Simulation summary

compound, symmetry, method, atomic volume [Å³ per atom]
GaAlAsSb, P3m1, PBE+D3(BJ), 26